First-principles data

DFT (LDA) run on PbFI, Au at the Pb position in a sheet, under +1.5% of biaxial strain in its plane, 1 in 8 (remark: doubtful) finished: total spin moment ms of the cell = 0.066 μB, maximum local spin moment = 0.016 μB
DFT-r2SCAN run on GaAl5P6 [Cm], neutral Al vacancy defect (site 2 of 5), 36-atom cell finished: total spin moment ms of the cell = 3 μB, maximum local spin moment = 0.292 μB
optB88-vdW run on Sc2TaNbO8 [P2], neutral Cu interstitial, 24-atom cell finished: total spin moment ms of the cell = 1 μB, maximum local spin moment = 0.322 μB
DFT (LDA) run on ScAlN2 [P4/mmm], neutral Sc vacancy defect, 32-atom cell (remark: doubtful) finished: total spin moment ms of the cell = 0.490 μB, maximum local spin moment = 0.119 μB
DFT-r2SCAN run on NaReO4 [C2/c], neutral interstitial H, 24-atom cell finished: total spin moment ms of the cell = 1 μB, maximum local spin moment = 0.661 μB
DFT-PBEsol run on InGaPAs [R3m], neutral Ga vacancy defect, 28-atom cell (remark: doubtful) finished: total spin moment ms of the cell = 0.009 μB, maximum local spin moment = 0.002 μB
DFT-PBEsol run on InGa3Al2N6 [Cm], neutral Ga vacancy defect (site 3 of 3), 36-atom cell finished: total spin moment ms of the cell = 3 μB, maximum local spin moment = 0.429 μB
DFT-PBE run on HfZr3O8 [I-42m], Ta at the Zr position (site 1 of 2), 1 in 12 (remark: doubtful: the moment doesn't fit the electron count, so bands are partly filled on this k-mesh) finished: total spin moment ms of the cell = 0.828 μB, maximum local spin moment = 0.590 μB
DFT-PBEsol run on MgI2, neutral Mg-on-I antisite defect in a sheet, 36-atom cell finished: total spin moment ms of the cell = 1 μB, maximum local spin moment = 0.084 μB
DFT-PBEsol run on SnGe2Si3N8 [C2], neutral N vacancy defect (site 3 of 4), 28-atom cell finished: total spin moment ms of the cell = 0.999 μB, maximum local spin moment = 0.189 μB
DFT-PBEsol run on Sr2NCl [R-3m], In at the Sr position, 1 in 14 finished: total spin moment ms of the cell = 0.946 μB, maximum local spin moment = 0.128 μB
DFT-PBE run on InAl2PAs2 [Imm2], neutral Al vacancy defect (next to 2 As and 2 P), 30-atom cell (remark: doubtful: the moment doesn't fit the electron count, so bands are partly filled on this k-mesh) finished: total spin moment ms of the cell = 1.181 μB, maximum local spin moment = 0.143 μB
DFT-r2SCAN run on K2PtCl4 [P4/mmm], S at the Cl position, 1 in 16 finished: total spin moment ms of the cell = 1 μB, maximum local spin moment = 0.333 μB
DFT-PBE run on PbCd2Zn3Se6 [Cm], neutral Cd vacancy defect (site 1 of 2), 36-atom cell (remark: doubtful) finished: total spin moment ms of the cell = 0.454 μB, maximum local spin moment = 0.042 μB
PBE+D3(BJ) run on SiSe2 [Ibam], neutral interstitial F, 36-atom cell (remark: doubtful: the moment doesn't fit the electron count, so bands are partly filled on this k-mesh) finished: total spin moment ms of the cell = 0.867 μB, maximum local spin moment = 0.113 μB
DFT-PBEsol run on MgMn4O6 [P-1], Fe at the Mn position (site 1 of 2), 1 in 12 finished: total spin moment ms of the cell = 5 μB, maximum local spin moment = 3.608 μB